Computed values

free-standing monolayer 1T-PtSe₂ with one Pt vacancy and one adsorbed Pd atom (most stable binding configuration) was studied in r2SCAN+rVV10 (remark: a much deeper state that heals the lattice may be missing), where its height above the sheet's mid-plane equals 0.14 Å, its Bader charge of Pd equals 0.24 e, its Hirshfeld moment of Pd equals 0.00 μB, its net spin moment equals 0 μB and its shortest Pd-Se distance equals 2.48 Å. Within r2SCAN+rVV10, Ga single atom on a free-standing 1H-MoS₂ monolayer with a single O-for-S substitution in the top S layer (at the energy maximum along the penetration reaction coordinate) is found to have a height above the sheet's mid-plane of -1.54 Å, a Bader charge of Ga of 0.87 e, a Hirshfeld moment of Ga of 0.01 μB, a net spin moment of 1 μB, a shortest Ga-S distance of 2.10 Å and a shortest Ga-Mo distance of 2.35 Å. Within r2SCAN+rVV10, one Ar atom on free-standing monolayer h-BN with a single N vacancy (the relaxed defect's two sides differ, and one is called the upper, in its physisorption well on the upper side) is found to have a height above the sheet's mid-plane of 3.12 Å, a lateral distance from the defect's centre of 2.15 Å, a Bader charge of Ar of -0.01 e, a shortest distance from the guest Ar to the sheet's B of 3.55 Å, a shortest distance from the guest Ar to the sheet's N of 3.47 Å and a largest displacement of an atom of the sheet of 0.03 Å. Within r2SCAN+rVV10, lone gold atom on a free-standing one-layer 1H-MoTe₂ membrane with one missing Te atom in the top face (at the energy maximum along the penetration reaction coordinate) is found to have a height above the sheet's mid-plane of -2.17 Å, a Bader charge of Au of -0.40 e, a Hirshfeld moment of Au of 0.01 μB, a net spin moment of 1 μB, a shortest Au-Te distance of 2.53 Å and a shortest Au-Mo distance of 2.64 Å. one Y atom on free-standing monolayer 1H-WS2 with one S vacancy in the upper face (at the transition state for passing through) was studied in r2SCAN+rVV10, where its height above the sheet's mid-plane equals -0.60 Å, its Bader charge of Y equals 1.56 e, its Hirshfeld moment of Y equals 0.19 μB, its net spin moment equals 1 μB, its shortest Y-S distance equals 2.41 Å and its shortest Y-W distance equals 2.56 Å. Within r2SCAN+rVV10, one Cu atom on unsupported monolayer hexagonal BN containing a Stone-Wales defect (at the energy maximum along the penetration reaction coordinate) (remark: the atom heals the defect) is found to have a height above the sheet's mid-plane of -2.29 Å, a Bader charge of Cu of 0.25 e, a Hirshfeld moment of Cu of 0.50 μB, a net spin moment of 1 μB, a shortest Cu-N distance of 1.86 Å and a deformation energy of the sheet of 1.42 eV. one Zr atom on free-standing monolayer 1H-MoS2 with two neighbouring S vacancies in the upper face (where it lands from below) was studied in r2SCAN+rVV10 (remark: this method missed its lab check), where its height above the sheet's mid-plane equals -3.18 Å. Within r2SCAN+rVV10, Ag adatom on a free-standing InSe monolayer containing a single top-layer Se vacancy (at the energy maximum along the penetration reaction coordinate) is found to have a height above the sheet's mid-plane of -1.78 Å, a Bader charge of Ag of 0.15 e, a Hirshfeld moment of Ag of 0.02 μB, a net spin moment of 1 μB, a shortest Ag-Se distance of 2.60 Å and a shortest Ag-In distance of 2.67 Å. Within r2SCAN+rVV10, Ta single atom on a free-standing 1H-MoSe₂ monolayer with a single O-for-Se substitution in the top Se layer (at the energy maximum along the penetration reaction coordinate) is found to have a height above the sheet's mid-plane of -1.63 Å, a Bader charge of Ta of 1.39 e, a Hirshfeld moment of Ta of 0.15 μB, a net spin moment of 1 μB, a shortest Ta-Se distance of 2.32 Å and a shortest Ta-Mo distance of 2.71 Å. single Li atom on freestanding monolayer 1H-MoSe₂ with one Mo and three adjacent Se atoms removed from the upper face (binding site reached from above the sheet) was studied in r2SCAN+rVV10 (remark: this method missed its lab check), where its height above the sheet's mid-plane equals 0.74 Å. Within r2SCAN+rVV10, one Cr atom on suspended single-layer h-BN with a 21.8° tilt GB made of 5-7 rings, N-N bonded (adsorption site on approach from below) (remark: this method missed its lab check) is found to have a height above the sheet's mid-plane of -2.62 Å. lone ruthenium atom on a free-standing one-layer 1H-MoS₂ membrane with one missing S atom in the top face (adsorption site on approach from below) was studied in r2SCAN+rVV10 (remark: this method missed its lab check), where its height above the sheet's mid-plane equals -2.69 Å. lone scandium atom on a free-standing one-layer 1H-TaS₂ membrane with one missing S atom in the top face (binding site reached from above the sheet) was studied in rev-vdW-DF2 (remark: the same calculation in r2SCAN+rVV10 missed its lab check), where its height above the sheet's mid-plane equals 2.45 Å. Within r2SCAN+rVV10, single Nb atom on suspended single-layer 1T-PtS₂ with one V_S in the top face (adsorption site on approach from below) (remark: this method missed its lab check) is found to have a height above the sheet's mid-plane of -2.47 Å. Within r2SCAN+rVV10, lone palladium atom on a free-standing one-layer 1H-MoSe₂ membrane with one missing Se atom in the top face (adsorption site on approach from below) (remark: this method missed its lab check) is found to have a height above the sheet's mid-plane of -2.92 Å. lone zinc atom on a free-standing one-layer 1H-WS₂ membrane with one missing S atom in the top face (adsorption site on approach from below) was studied in r2SCAN+rVV10 (remark: this method missed its lab check), where its height above the sheet's mid-plane equals -4.40 Å. one Sn atom on free-standing monolayer 1H-TaS2 with O in place of one S of the upper face (at the transition state for passing through) was studied in rev-vdW-DF2, where its height above the sheet's mid-plane equals -1.28 Å, its Bader charge of Sn equals 0.87 e, its Hirshfeld moment of Sn equals 0.00 μB, its net spin moment equals 0 μB, its shortest Sn-S distance equals 2.32 Å and its shortest Sn-Ta distance equals 2.63 Å. one W atom on free-standing monolayer 1H-WS2 with a vacancy of one W and three of its S neighbours (cut from the upper face) (where it lands from below) was studied in r2SCAN+rVV10 (remark: this method missed its lab check), where its height above the sheet's mid-plane equals -0.15 Å. Ta adatom on a free-standing GaSe monolayer containing a single top-layer Se vacancy (at the energy maximum along the penetration reaction coordinate) was studied in r2SCAN+rVV10, where its height above the sheet's mid-plane equals 2.25 Å, its Bader charge of Ta equals 1.19 e, its Hirshfeld moment of Ta equals 0.32 μB, its net spin moment equals 1 μB, its shortest Ta-Se distance equals 2.38 Å and its shortest Ta-Ga distance equals 2.55 Å. Within r2SCAN+rVV10, single Sn atom on suspended single-layer 1T-HfSe₂ with one V_Se in the top face (at the energy maximum along the penetration reaction coordinate) is found to have a height above the sheet's mid-plane of -0.87 Å, a Bader charge of Sn of 0.12 e, a shortest Sn-Se distance of 2.46 Å, a shortest Sn-Hf distance of 2.67 Å and a deformation energy of the sheet of 3.37 eV. one Pd atom on suspended single-layer h-BN with a 21.8° tilt GB made of 5-7 rings, N-N bonded (adsorption site on approach from below) was studied in r2SCAN+rVV10 (remark: this method missed its lab check), where its height above the sheet's mid-plane equals -2.05 Å. Within r2SCAN+rVV10, Sb adatom on a free-standing 1H-WSe₂ monolayer with a nearest-neighbour Se divacancy in the top layer (at the energy maximum along the penetration reaction coordinate) is found to have a height above the sheet's mid-plane of -0.46 Å, a Bader charge of Sb of 0.23 e, a Hirshfeld moment of Sb of 0.03 μB, a net spin moment of 1 μB, a shortest Sb-Se distance of 2.45 Å and a shortest Sb-W distance of 2.55 Å. Within r2SCAN+rVV10, single Ca atom on freestanding monolayer 1H-MoS₂ with one Mo and three adjacent S atoms removed from the upper face (adsorption site on approach from below) (remark: this method missed its lab check) is found to have a height above the sheet's mid-plane of -2.46 Å. Co adatom on a free-standing GaSe monolayer containing a single top-layer Se vacancy (at the energy maximum along the penetration reaction coordinate) was studied in r2SCAN+rVV10, where its height above the sheet's mid-plane equals -1.51 Å, its Bader charge of Co equals 0.24 e, its Hirshfeld moment of Co equals 1.24 μB, its net spin moment equals 1 μB, its shortest Co-Ga distance equals 2.33 Å and its shortest Co-Se distance equals 2.44 Å.